Calculated properties

Within OFR2, AlZnAgSc [F$\bar{4}$3m, cubic] (+3% (001) biaxial strain, out-of-plane dimension fixed) is found to have a Fermi-surface average of v$_{F}$ of 7.808 10⁵ m/s, a strain energy E$_{s}$ of 17.77 meV atom⁻¹ and an avg. in-plane stress (+ = tension) of 5.451 GPa.
RhPtScMg [F$\bar{4}$3m, cubic] was studied in r2SCAN, where its Fermi-surface average of v$_{F}$ equals 4.172 10⁵ m/s, its G$_{VRH}$ equals 42.51 GPa, its Young's modulus (Voigt–Reuss–Hill average) equals 116.1 GPa, its C$_{11}$ equals 169.3 GPa, its C$_{12}$ equals 131.5 GPa and its C$_{44}$ equals 72.44 GPa.
Within mTASK, CuNb [Cmcm, orthorhombic] (remark: doubtful) is found to have a Fermi-surface average of v$_{F}$ of 4.947 10⁵ m/s.
NiRuW$_{2}$ [Pmm2, orthorhombic] (uniaxial [001] strain of +1%) was studied in PBEsol, where its Fermi-surface average of v$_{F}$ equals 3.517 10⁵ m/s, its strain energy E$_{s}$ equals 1.427 meV atom⁻¹ and its axial stress under uniaxial loading (tensile positive) equals 3.385 GPa.
Within TPSS, CsCl-type iron monosilicide (biaxial ε$_{∥}$ = +3%, (001) plane) (remark: doubtful) is found to have a Fermi-surface average of v$_{F}$ of 1.734 10⁵ m/s.
Within PBEsol, LaBa$_{3}$ [Pm$\bar{3}$m, cubic] is found to have a Fermi-surface average of v$_{F}$ of 3.379 10⁵ m/s, a direction-averaged ω$_{p}$ of 3.529 eV and a mean ρ$_{0}$ × λ over crystal directions of 16.13 10⁻¹⁶ Ω m².
Within MS2, IrAu3 [Pm-3m] (on the lattice of IrPd3) is found to have a Fermi-surface average of v$_{F}$ of 4.499 10⁵ m/s.
InAgTiZr [P4mm, tetragonal] (with the lattice vectors of ZrTiCuIn) was studied in mBEEF (remark: doubtful), where its Fermi-surface average of v$_{F}$ equals 3.312 10⁵ m/s.